Simulation summary

Crystal, Space group, Case, Theory, Remark, Result
Zr₅Se₂S₂, C2/m, -, MACE-MPA-0 (machine-learned potential), -, volume per atom 21.3 Å³ per atom
Cs₂CO₃, P2₁/c, "neutral cesium-site vacancy (12-fold site), 24-atom cell", LDA, doubtful, total spin magnetic moment of the cell 1 Bohr magnetons
Cu₅Zn₆, Immm, "(010) surface, 9.4 Å film", HSE12s, -, work function φ 4.14 eV
Pt₂CuAl, P4/mmm, -, LDA+SOC, -, electronic density of states near the Fermi level (within about 0.4 eV) 0.217 states/eV per atom
HfAsP, P4/nmm, "(100) surface, 7.2 Å film", HISS, -, work function φ 4.64 eV
KNa₂Cu₃P₂, R3̄m, "copper-site zinc, 1 in 12", LDA, doubtful: it includes the strain energy of another functional's geometry, substitutional energy 0.35 eV
SrPuO₄, R3̄m, -, MACE-MPA-0 (machine-learned potential), -, volume per atom 13.9 Å³ per atom
RuCo₂Ni₃Al₆, I4mm, -, r2SCAN, -, electronic density of states near the Fermi level (within about 0.4 eV) 0.276 states/eV per atom; spin polarization near E_F 10.40 %; largest atomic spin magnetic moment 1.115 Bohr magnetons
K₄Au₄Se₇S, Imm2, -, r2SCAN, -, ΔE_f -0.71 eV/atom
rhombohedral Ni₃C, -, "nickel-site beryllium, 1 in 24", GAM, -, electronic density of states near the Fermi level (within about 0.4 eV) 0.554 states/eV per atom
Mg₂IrSi₂, P4/mbm, "(100) surface, 15.5 Å film", WC, doubtful: it includes the strain energy of another functional's geometry, specific surface energy 1.70 J m⁻²
Ti₃IrPdIn₃, P6̄, "titanium-site zirconium, 1 in 9", HSE12, -, electronic density of states near the Fermi level (within about 0.4 eV) 0.323 states/eV per atom
CsNiBr₃, P6₃/mmc, "neutral nickel-site vacancy, 30-atom cell", DD-r2SCANH, -, theoretical maximum gap around the Fermi energy 3.500 eV; total spin magnetic moment of the cell 8 Bohr magnetons; largest atomic spin magnetic moment 1.660 Bohr magnetons
RuAuZn₂, P4/mmm, -, r2SCAN, -, a 4.113 Å; cell parameter along the c axis 3.375 Å
Sn₆SSeTe₄, P3̄m1, -, HSE06, -, theoretical HOMO-LUMO gap 0.069 eV
Pd₅SnGe, P4/mmm, "neutral palladium-site vacancy (12-fold site), 28-atom cell", PBEsol, -, electronic density of states near the Fermi level (within about 0.4 eV) 0.252 states/eV per atom